Simulation summary

crystal	space group	system	method	remark	result
ErZrBi	P4/nmm	at 3 GPa	DFT (PBEsol)	doubtful: the cells may be in different spin or electronic states, so their differences needn't come from the stated change	magnetic moment per atom 0.8 μB per atom
Co2MoTa	P2_1/m	-	DFT (r2SCAN)	-	D_calc 12.29 g/cm^3; mean NN distance 2.502 Å; unit-cell parameter a 5.088 Å; unit-cell parameter b 4.311 Å; unit-cell parameter c 5.384 Å; cell angle beta (conventional cell) 115.4 deg
Cd4SSeTe2	C2/m	-	DFT (r2SCAN)	-	theoretical energy band gap 0.0 eV
Fe2Pt	P-3m1	-	DFT (PBEsol)	-	magnetic moment per atom 2.0 μB per atom